Computed values

1. SiC (P-6m2, No. 187): r2SCAN+rVV10 net moment 0.00 μB/atom
2. KVO3 (P4mm, No. 99): r2SCAN+rVV10 energy of formation -2.50 eV/atom; vs lab value: KVO3 (orthorhombic, Pbcm): formation enthalpy -1170 kJ/mol
3. Zr2SnB2 (Cmmm, No. 65): r²SCAN energy of formation -0.70 eV/atom
4. YScSe4 (P4mm, No. 99): optB86b-vdW net moment 0.00 μB/atom
5. Ca6SnN2Se (P4/mmm, No. 123): HSE06 volume 22.5 Å³/atom
6. MgZnP2 (P4/mmm): r²SCAN width of the hyperbolic range of photon energy 0.00 eV, chroma C* 28, lightness L* 81, redness a* 6, yellowness b* 28, least plasma energy over polarisations 6.22 eV
7. NH4GaF4 (I4/mcm, No. 140): HSE06+D3 volume 8.8 Å³/atom
8. Ca3Mg3Te2O12 (R3): HSE06 computed band gap 4.77 eV